DFT results

When TaNbCuNi in P4mm, No. 99 is calculated with HSE06, the density of states within about 0.2 eV of the Fermi level is 0.370 states/eV per atom and the mean Fermi velocity is 4.444 10⁵ m/s. We ran HLE17 on Nb$_2$W$_3$Mo$_4$ in P$\bar{3}$m1, No. 164 ((0001) biaxial strain, ε = +1%) and found that its density of states within about 0.2 eV of the Fermi level is 0.589 states/eV per atom. We ran PBEsol on PbSbO$_2$I in Cmcm, No. 63 and found that its volume is 21 Å³/atom. When Ba$_2$Zn$_2$OSe$_2$F$_2$ in I4/mmm, No. 139 is calculated with HSE06, the computed smallest direct gap is 2.970 eV, the hole mass (harmonic mean over directions) is 1.931 m_e, the shear modulus (Hill average) is 28.85 GPa, the Young's modulus (Hill average) is 75.49 GPa, the elastic constant C11 is 111.8 GPa and the elastic constant C12 is 72.78 GPa. We ran optB86b-vdW on Ca$_2$InO$_3$F in P4/nmm, No. 129 and found that its hole mass (harmonic mean over directions) is 0.838 m_e. We ran SOGGA on B$_2$AsSb in R3m, No. 160 and found that its volume is 16 Å³/atom. We ran r2SCAN+D3(BJ) on ScSb3Se4Te2 in Pm and found that its density is 5.765 g/cm³, its mean distance to the nearest neighbour is 2.785 Å, its lattice constant a is 7.110 Å, its lattice constant b is 4.061 Å, its lattice constant c is 10.08 Å and its β of the conventional cell is 103.9 °. We ran AM05 on LiCuZn$_2$ in Immm, No. 71 and found that its volume is 12 Å³/atom. We ran SevenNet-0 (machine-learned potential) on MoCo$_2$ in Fd$\bar{3}$m, No. 227 and found that its lowest optical phonon at the zone centre (negative if imaginary) is 40.33 cm⁻¹. We ran PBEsol on ScGaAl$_2$N$_4$ in P$\bar{4}$2m, No. 111 and found that its lowest optical phonon at the zone centre (negative if imaginary) is 206.7 cm⁻¹, its mean electronic relative permittivity is 5.705, its mean lattice thermal conductivity at 300 K is 63.40 W/(m K), its lattice thermal conductivity across the c axis at 300 K is 64.44 W/(m K), its lattice thermal conductivity along the c axis at 300 K is 61.32 W/(m K) and its mean lattice thermal conductivity at 300 K with a single isotope of each element is 64.90 W/(m K). We ran r2SCAN on Cd2ScGe in P4/mmm and found that its resistivity times mean free path, ρλ (along c) is 15.07 10⁻¹⁶ Ω m². When YZnSn2 in P4/nmm is calculated with r2SCAN+SOC, the density of states within about 0.2 eV of the Fermi level is 0.369 states/eV per atom.